We ran r2SCAN on the (110) surface of K3In2Br5 in I4/mmm (13.0 Å film) and found that its EA is 2.03 eV.
When the (100) surface of BaMg2As2 in I4/mmm (12.9 Å film) is calculated with HISS+SOC, the EA is 3.20 eV.